[rev-vdW-DF2] CrPSe4 (space group C2/m): formation energy = -0.24 eV/atom
[DFT (PBEsol)] Ir6NbTi5 (space group Immm): formation energy = -0.84 eV/atom